Crystal & Space group & Case & Method & Remark & Result \\
\hline
CuPS & Pnma & - & r2SCAN & - & density of states N(E) averaged over approximately E$_F$ ± 0.4 eV 0.079 states/eV per atom \\
Lu3ScB8 & P6/mmm & +2% biaxial strain in the (11-20) plane, other dimensions held & PBEsol & - & density of states N(E) averaged over approximately E$_F$ ± 0.4 eV 0.297 states/eV per atom; E$_{strain}$ 12.62 meV atom⁻¹; mean in-plane normal stress in the tension-positive convention 9.086 GPa \\
InGeGaSe3 & Fmm2 & - & WC & - & density of states N(E) averaged over approximately E$_F$ ± 0.4 eV 0.314 states/eV per atom \\
TaRhCoMn intermetallic & I-4m2 & - & optB88-vdW & - & density of states N(E) averaged over approximately E$_F$ ± 0.4 eV 1.024 states/eV per atom; highest spin moment of any atom 2.036 μ_B \\
Au$_2$In$_5$Sn$_3$ intermetallic & P1 & - & HISS & doubtful & density of states N(E) averaged over approximately E$_F$ ± 0.4 eV 0.329 states/eV per atom; mixing enthalpy with respect to Ccce AuSn$_4$ and Ccce AuIn$_4$ -16.16 meV atom⁻¹ \\
TiSSe & Pmn2$_1$ & - & rev-vdW-DF2 & - & density of states N(E) averaged over approximately E$_F$ ± 0.4 eV 0.329 states/eV per atom \\
Ta$_2$Nb$_2$Pt intermetallic & Cm & - & SG4 & - & density of states N(E) averaged over approximately E$_F$ ± 0.4 eV 0.851 states/eV per atom; mixing enthalpy with respect to C2/m Nb$_4$Pt and C2/m Ta$_4$Pt -1.021 meV atom⁻¹ \\
Sc$_2$ZrGaC (scandium zirconium gallium carbide) & P4/mmm & - & PBEsol & - & density of states N(E) averaged over approximately E$_F$ ± 0.4 eV 0.393 states/eV per atom \\
PdTeSe & P2$_1$/c & - & v2-sregTM & - & density of states N(E) averaged over approximately E$_F$ ± 0.4 eV 0.528 states/eV per atom \\
GeSi$_{11}$C$_2$ & R3m & [0001] axis strained uniaxially by -2.4% & GFN1-xTB (tight binding) & - & density of states N(E) averaged over approximately E$_F$ ± 0.4 eV 0.116 states/eV per atom \\
Pt$_3$In intermetallic & R-3m & - & r2SCAN & - & density of states N(E) averaged over approximately E$_F$ ± 0.4 eV 0.656 states/eV per atom \\
La6Sn2ON & Fm-3m & - & BEEF-vdW & - & density of states N(E) averaged over approximately E$_F$ ± 0.4 eV 0.926 states/eV per atom; maximum zone-centre vibrational frequency of the computational cell 327.4 cm⁻¹; mixing enthalpy with respect to Pm-3m La$_3$SnO and Pm-3m La$_3$SnN -12.85 meV atom⁻¹ \\